Simulation summary

- beta-Si3N4, oxygen at an interstitial site (O_i), charge +1, spin 1/2, about C1 symmetry, nucleus: N with 3 Si at 1.71 to 1.75 Å, 2.7 Å from the atom with the most spin: r2SCAN on HSE06 geometries (remark: in a test radical the isotropic part was over 25% off the all-electron value) ¹⁴N isotropic hyperfine coupling constant 6.28 MHz, b(¹⁴N) in A∥ = a + 2b 2.52 MHz
- w-AlN, nitrogen-on-aluminum antisite (N_Al), charge -1, spin 1/2, about Cs symmetry, nucleus: N with 1 N at 1.45 Å and 3 Al at 1.92 to 2.06 Å, 1.45 Å from the atom with the most spin, mean of 2 alike: r2SCAN on HSE06 geometries (remark: in a test radical the isotropic part was over 25% off the all-electron value) ¹⁴N isotropic hyperfine coupling constant 6.08 MHz, b(¹⁴N) in A∥ = a + 2b 5.94 MHz
- wurtzite GaN (P63mc), Al on Ga's site next to a vacancy of Ga, charge -2, spin 1/2, about C1 symmetry, nucleus: N with 4 Ga at 1.95 to 1.97 Å, 2.97 Å from the atom with the most spin: r2SCAN on HSE06 geometries (remark: in a test radical the isotropic part was over 25% off the all-electron value) ¹⁴N isotropic hyperfine coupling constant 5.34 MHz, b(¹⁴N) in A∥ = a + 2b 2.09 MHz
- sinoite (Si2N2O), nitrogen-on-oxygen antisite paired with hydrogen at an interstitial site (N_O–H_i), charge -1, spin 1/2, about Cs symmetry, nucleus: N with 1 H at 1.03 Å and 2 Si at 1.70 Å, part of the defect, 1.7 Å from the atom with the most spin: PBEsol on HSE06 geometries (remark: this charge is never the stable one) ¹⁴N isotropic hyperfine coupling constant 104 MHz, b(¹⁴N) in A∥ = a + 2b -0.22 MHz, quadrupolar coupling constant C_Q for nitrogen-14 2.52 MHz, net spin within the atom's Voronoi cell 0.069 electrons